substitutional Pt on the Ir site in amorphous Ir45Ta55 (averaged over sites) was studied in RPBE on r2SCAN geometries (remark: not checked against measurements; a learned potential made the glass; only 2 sites gave a value; sites were chosen for an easy hop of the host's atom), where its solute–vacancy binding energy for an adjacent Ir vacancy (positive = attraction) equals 0.06 eV and its vacancy exchange barrier with a neighboring Ir vacancy equals 0.87 eV.
substitutional Sn on the Ir site in amorphous Ir45Ta55 (averaged over sites) was studied in RPBE on r2SCAN geometries (remark: not checked against measurements; a learned potential made the glass; only 2 sites gave a value; sites were chosen for an easy hop of the host's atom), where its solute–vacancy binding energy for an adjacent Ir vacancy (positive = attraction) equals 0.09 eV and its vacancy exchange barrier with a neighboring Ir vacancy equals 0.38 eV.